{"compound": "Sr3Si2C12", "space_group": "P-6m2", "method": "r2SCAN", "magnetic moment [μB/atom]": 0.00}
{"compound": "monoclinic Th3Zr3CN5", "space_group": "Cm", "method": "r2SCAN", "magnetic moment [μB/atom]": 0.00}
{"compound": "trigonal Er5Rh2B8", "space_group": "P-3m1", "method": "r2SCAN", "remark": "4f moments left out", "magnetic moment [μB/atom]": 0.00}
{"compound": "trigonal Mg5TeSe3S", "space_group": "P3m1", "method": "r2SCAN", "magnetic moment [μB/atom]": 0.00}